Ga2MgTe4 (space group R-3m) was studied in HSE06+D3, where its theoretical direct band gap equals 0.80 eV, its mass density equals 5.50 g/cm^3 and its ΔE vs. competing phases equals 24 meV per atom.